| Compound | Space group | Theory | E_form [eV/atom] |
|---|---|---|---|
| monoclinic Al₁₁MnMg₁₇ | Cm, no. 8 | r2SCAN meta-GGA | -0.02 |
| tetragonal Ga₁₂PdMg₃ | P4/mmm, no. 123 | r2SCAN meta-GGA | -0.07 |
| orthorhombic InAu₃Ca₄ | Pmm2, no. 25 | r2SCAN meta-GGA | -0.74 |
| NaV2O4 | Pmmn | r2SCAN+U | -2.40 |
| hexagonal Zr₃MgC₂ | P6₃/mmc, no. 194 | r2SCAN meta-GGA | -0.72 |
| YScCF2 | P3m1 | r2SCAN meta-GGA | -2.66 |
| tetragonal Ga₂MgSr₅ | I4/mcm, no. 140 | r2SCAN meta-GGA | -0.26 |
| ZrSn2Se4 | Pbam | r2SCAN+rVV10 | -0.91 |